Calculated properties

According to RPBE on rescaled r²SCAN geometries, a substrate-free layer, 0.49 nm thick, parallel to the (0001) plane of trigonal NTa2 (P-3m1, trigonal) (3 atomic layers, both faces Ta-terminated and cut 1.26 Å above the next N layer) (remark: this method missed its lab check on elements' work functions) has a work function of 4.70 eV. At the RPBE//r²SCAN+rVV10 level, initially bare Mo(211), after adsorbing 1.0 Br per nm² (0.97 nm² cell) (remark: r2SCAN+rVV10 missed its lab check on level shifts; r2SCAN+rVV10's magnetism here may be an artefact) shows a work function of 4.11 eV and a change in work function from the unmodified surface of 0.18 eV.